Simulation summary

compound & symmetry & theory & calculated band-gap energy [eV] \\
\hline
ordered In$_{0.5}$Ga$_{0.5}$P$_{0.5}$As$_{0.5}$ & R3m & HSE06@PBE & 0.74 \\